| compound | symmetry | system | theory | result |
|---|---|---|---|---|
| actinium dihydride | Fm3̄m | -2.25% uniaxial strain along [111] | r²SCAN+rVV10 | volume 16.8 Å³ per atom |
| MoVI₆ | P3̄1m | - | rVV10 | computed band gap 0.00 eV |